Computed values

Within r2SCAN meta-GGA, Mg3MnH7 in No. 194 is found to have a bulk modulus of 69 GPa.
SrIrTeO6 in P312 was studied in r2SCAN meta-GGA, where its electron density of states mass equals 12 m_e, its effective density of conduction states at 300 K equals 9.8e+20 per cm³, its distance to the next conduction band of its spin equals 1.87 eV, its hole mass equals 4.3 m_e, its hole density of states mass equals 4.3 m_e and its effective density of valence states at 300 K equals 2.2e+20 per cm³.